Computed values

r²SCAN run on MgMo4Ir5 in P4/mmm, (110) surface, 3.9 Å film finished: calculated E_gap = 0.00 eV
GGA-PBEsol run on tetragonal Y₄BiTe₃ in I4/mmm, no. 139, (100) slab, 9.2-Å-thick slab finished: calculated E_gap = 0.00 eV